Simulation summary

r²SCAN+rVV10 gives tetragonal BiCaSc (#139) a dip position in the reflection spectrum of 670 nm and a dip reflectance of 27 %.
r2SCAN predicts that Mg3Pt12Sn (P4/mmm) has a dip position in the reflection spectrum of 740 nm and a dip reflectance of 60 %.
r2SCAN predicts that tetragonal FeRuTiV (#99) has a dip position in the reflection spectrum of 720 nm and a dip reflectance of 55 %.
r2SCAN predicts that tetragonal Co₂MgY₂ (#127) has a dip position in the reflection spectrum of 600 nm and a dip reflectance of 55 %.
r2SCAN gives orthorhombic Al₂NiY (#65) a dip position in the reflection spectrum of 410 nm and a dip reflectance of 36 %.
r2SCAN gives tetragonal Au₄MgSr₂Zn₃ (#115) a dip position in the reflection spectrum of 630 nm and a dip reflectance of 71 %.
r2SCAN predicts that Ti6NiAl2 (P-62m) has a dip position in the reflection spectrum of 420 nm and a dip reflectance of 49 %.
r2SCAN predicts that monoclinic H₅LaPt (#15) has a dip position in the reflection spectrum of 410 nm and a dip reflectance of 20 %.
r²SCAN+rVV10 predicts that tetragonal BiGaSn₂ (#123) has a dip position in the reflection spectrum of 570 nm and a dip reflectance of 78 %.
r2SCAN predicts that monoclinic Ag₃Cu₂Zn₄ (#12) has a dip position in the reflection spectrum of 430 nm and a dip reflectance of 51 %.
r2SCAN gives ZrCu2Zn (P63/mmc) a dip position in the reflection spectrum of 720 nm and a dip reflectance of 39 %.
r²SCAN+rVV10 gives tetragonal Bi₂LaZn (#129) a dip position in the reflection spectrum of 440 nm and a dip reflectance of 55 %.